Calculated properties

Sr3Pt2O6 (strontium platinum oxide) (C2/c), (010) surface plane, terminated by a half-occupied layer of Pt, with PtO4 beneath, from the bulk band edges
functional: HSE06
ionization potential: 6.34 eV

CoF3 (cobalt fluoride) (C2/c), (31-1) surface plane, terminated by 2 F, with F beneath, from the bulk band edges
functional: HSE06
ionization potential: 11.73 eV

Ag2GeO3(100) slab (Cmc21), AgO-terminated, with GeO beneath, from the bulk band edges
functional: r2SCAN
ionization potential: 5.77 eV

T-YTaO4 (I41/a), (101) surface, ending in O over Y, from the bulk band edges
functional: r2SCAN
ionization potential: 5.76 eV

cubic ZrO2(111) slab (Fm-3m), O-terminated, with Zr beneath, from the bulk band edges
functional: HSE06
ionization potential: 7.82 eV

clathrate-I Si(211) slab, terminated by a half-occupied layer of Si, with Si, Si, 3 Si and 2 Si beneath, from the bulk band edges
functional: r2SCAN
ionization potential: 5.54 eV
experimental value: Si (Fd-3m): ionisation energy = 5.2 eV

Si(CN2)2(100) slab (Pn-3m), terminated by a half-occupied layer of Si, with 2 N beneath, from the bulk band edges
functional: r2SCAN
ionization potential: 7.71 eV

AgCrF7 (silver chromium fluoride) (Pnma), (010) surface plane, terminated by 2 F, with AgCrF3 beneath, from the bulk band edges
functional: HSE06
ionization potential: 9.64 eV

anti-K2NiF4-type Ca4As2O(101) slab, CaO-terminated, with Ca beneath, from the bulk band edges
functional: HSE06
ionization potential: 2.73 eV

ZrNbO4 (zirconium niobium oxide) (C2/m), (001) surface plane, O-terminated, with NbO2 beneath, from the bulk band edges
functional: HSE06
ionization potential: 3.51 eV

Sr2CoMoO6 (strontium cobalt molybdenum oxide) (C2/m), (20-1) surface plane, terminated by a half-occupied layer of Co, with O beneath, from the bulk band edges
functional: r²SCAN+U
ionization potential: 4.58 eV

MgPdF6 (magnesium palladium fluoride) (R-3), (0001) surface plane, terminated by a half-occupied layer of Mg, with 3 F beneath, from the bulk band edges
functional: HSE06
ionization potential: 11.91 eV

LaSeCl(100) slab (Pnma), Se-terminated, with Cl beneath, from the bulk band edges
functional: HSE06
ionization potential: 7.06 eV

Cu2Al2Te3Se (C2), (20-1) surface, ending in Te over Al, from the bulk band edges
functional: r²SCAN+rVV10
ionization potential: 5.00 eV

gillespite II (BaFeSi4O10), (001) surface plane, Ba-terminated, with 2 O beneath, from the bulk band edges
functional: HSE06
ionization potential: 3.67 eV

BaCaMgF6 (P-31c), (10-11) surface, ending in F over BaF (out of BaF2) and Mg, from the bulk band edges
functional: HSE06
ionization potential: 9.36 eV